[r²SCAN+D4] Bi₄PtBr₄ (C2/m): heat of formation = -0.51 eV atom⁻¹
[r²SCAN] NaYbO₂ (R-3m): density = 7.18 g/cm³, E_hull (compound itself excluded from the hull) = -142 meV atom⁻¹, atomization energy per atom = 5.01 eV atom⁻¹
[LDA against the same mixture] Cr2(CN2)3 (R-3c), compare: mixture: energy above the competing phase assemblage in the local-density approximation = 68 meV atom⁻¹
[r²SCAN+rVV10] LaVO3(TeO3) (P21), no spin: shear modulus μ = 23.5 GPa, elastic modulus = 62.7 GPa